{"compound": "La2ScInO6", "space_group": "P2_1/c", "system": "Pb substituting for In, sublattice concentration 1/4", "method": "r²SCAN+rVV10", "M_tot per cell [μB]": 1, "largest local magnetic moment (spin contribution) [μB]": 0.157}
{"compound": "CrPd6Zn", "space_group": "Pmmm", "system": "Ni substituting for Pd (next to 2 Cr, 8 Pd and 2 Zn), sublattice concentration 1/24", "method": "r2SCAN", "remark": "doubtful", "M_tot per cell [μB]": 2.482}
{"compound": "Li2PbF6 (lithium hexafluoroplumbate(IV))", "space_group": "R3", "system": "neutral F monovacancy (site 1 of 2), 36-atom host supercell", "method": "r2SCAN", "M_tot per cell [μB]": 1, "largest local magnetic moment (spin contribution) [μB]": 0.170}
{"compound": "LiSrCuF6", "space_group": "P312", "system": "neutral He interstitial, 27-atom cell", "method": "r²SCAN+rVV10", "M_tot per cell [μB]": 6, "largest local magnetic moment (spin contribution) [μB]": 1.242}
{"compound": "hexagonal gallium monosulfide", "system": "Hf substituting for Ga, sublattice concentration 1/16", "method": "r²SCAN+D3(BJ)", "M_tot per cell [μB]": 1, "largest local magnetic moment (spin contribution) [μB]": 0.260}
{"compound": "KAgOsCl6", "space_group": "P312", "system": "I substituting for Cl, sublattice concentration 1/18", "method": "r2SCAN", "M_tot per cell [μB]": 6, "largest local magnetic moment (spin contribution) [μB]": 1.280}
{"compound": "CaMn2NAs", "space_group": "Cmcm", "system": "neutral As-on-N antisite, 30-atom cell", "method": "r2SCAN", "M_tot per cell [μB]": 0.000, "largest local magnetic moment (spin contribution) [μB]": 3.451}
{"compound": "RaPdO3", "space_group": "P6_3mc", "system": "Co substituting for Pd, sublattice concentration 1/6", "method": "r2SCAN", "remark": "doubtful", "M_tot per cell [μB]": 5, "largest local magnetic moment (spin contribution) [μB]": 3.138}
{"compound": "pyrite-type iron difluoride", "system": "neutral Fe monovacancy, 24-atom host supercell", "method": "PBEsol", "M_tot per cell [μB]": 30, "largest local magnetic moment (spin contribution) [μB]": 3.709}
{"compound": "Ga4Al3N3P4", "space_group": "Cm", "system": "neutral Al monovacancy (next to 1 N), 42-atom host supercell", "method": "BEEF-vdW", "remark": "doubtful", "M_tot per cell [μB]": 0.349, "largest local magnetic moment (spin contribution) [μB]": 0.026}
{"compound": "PbFe2P4O14", "space_group": "P-1", "system": "neutral Pb-on-Fe antisite (site 2 of 2), 42-atom host supercell", "method": "MGGAC", "remark": "not the ground state", "M_tot per cell [μB]": 16, "largest local magnetic moment (spin contribution) [μB]": 4.304}
{"compound": "Sc3NO3", "space_group": "P21/m", "system": "Si substituting for N, 1 in 4", "method": "rev-vdW-DF2", "M_tot per cell [μB]": 0.912, "largest local magnetic moment (spin contribution) [μB]": 0.182}
{"compound": "In2Al2P3As", "space_group": "Cmm2", "system": "Fe substituting for Al, sublattice concentration 1/8", "method": "PBEsol", "remark": "doubtful: the moment doesn't fit the electron count, so bands are partly filled on this k-mesh", "M_tot per cell [μB]": 4.872, "largest local magnetic moment (spin contribution) [μB]": 3.200}
{"compound": "spinel nickel orthogermanate", "system": "Co substituting for Ge, sublattice concentration 1/8", "method": "PBEsol", "M_tot per cell [μB]": 33, "largest local magnetic moment (spin contribution) [μB]": 2.050}
{"compound": "BaGa4O7", "space_group": "Pmn2_1", "system": "Pb substituting for Ga (site 2 of 2), sublattice concentration 1/16", "method": "PBEsol", "M_tot per cell [μB]": 1, "largest local magnetic moment (spin contribution) [μB]": 0.271}
{"compound": "Li2TiTeO6", "space_group": "R3", "system": "Mn substituting for Li (3-fold site), sublattice concentration 1/8", "method": "r²SCAN+rVV10", "remark": "doubtful: the moment doesn't fit the electron count, so bands are partly filled on this k-mesh", "M_tot per cell [μB]": 4.889, "largest local magnetic moment (spin contribution) [μB]": 4.207}
{"compound": "tetragonal lanthanum orthovanadate", "space_group": "I4_1/amd", "system": "K substituting for La, sublattice concentration 1/6", "method": "TM", "remark": "doubtful", "M_tot per cell [μB]": 1.999, "largest local magnetic moment (spin contribution) [μB]": 0.149}
{"compound": "hexagonal WO3", "space_group": "P6/mmm", "system": "Pt substituting for W, 11.1% Pt", "method": "revTPSS", "M_tot per cell [μB]": 2, "largest local magnetic moment (spin contribution) [μB]": 0.529}
{"compound": "wolframite-type magnesium molybdate", "system": "P substituting for O (next to 1 Mg and 2 Mo), 12.5% P doping", "method": "MN15-L", "M_tot per cell [μB]": 1, "largest local magnetic moment (spin contribution) [μB]": 0.895}
{"compound": "YCuO3", "space_group": "Pbcm", "system": "N substituting for O (next to 2 Cu), 1 in 24", "method": "r2SCAN", "M_tot per cell [μB]": 1, "largest local magnetic moment (spin contribution) [μB]": 0.682}
{"compound": "Al8P2As3Sb3", "space_group": "Cm", "system": "neutral As vacancy (site 2 of 3), 32-atom cell", "method": "HSE06", "remark": "doubtful", "M_tot per cell [μB]": 0.500, "largest local magnetic moment (spin contribution) [μB]": 0.050}
{"compound": "Bi2O2Se (bismuth oxyselenide)", "space_group": "I4/mmm", "system": "Cd substituting for Bi, sublattice concentration 1/10", "method": "r²SCAN+D4", "remark": "doubtful", "M_tot per cell [μB]": 1}
{"compound": "Cs2NaTlF6", "space_group": "Fm-3m", "system": "O substituting for F, 16.7% O doping", "method": "r²SCAN50", "M_tot per cell [μB]": 1, "largest local magnetic moment (spin contribution) [μB]": 0.917}
{"compound": "MgHfN2", "space_group": "I41/amd", "system": "Au substituting for Mg, 1 in 8", "method": "PBEsol", "remark": "doubtful", "M_tot per cell [μB]": 0.372, "largest local magnetic moment (spin contribution) [μB]": 0.130}